First-principles data

At the rev-vdW-DF2 level, the reaction Cu(P(CH3)3)(acac)* → Cu(P(CH3)3)* + acac* on Al/Cu-terminated η2-CuAl(001) (axes b < c < a) (acac: acetylacetonate) (remark: this method missed its lab check) shows an activation barrier from the adsorbed reactant of 0.29 eV and an energy of the transition state relative to the gas-phase reactant of -2.98 eV.